Simulation summary

Formula, Case, Functional, Remark, "W 4f7/2 core-level binding energy (CLBE, Fermi-level reference, aligned to one measured peak) [eV]", W 4f7/2 CLS relative to the substrate component [eV]
W(110) (clean surface), "surface W atom (bonded to 10 W, and to O and C of the adsorbate; 0.1 Å above the adsorbate-free surface's top heavy atom; one of 2 alike) beside intact adsorbed RuCpEt(CO)2, surface coverage 0.88 nm⁻²", PBEsol ΔSCF on r2SCAN+rVV10 geometries, "its lab check passed, but had no case like this", 31.32, -0.07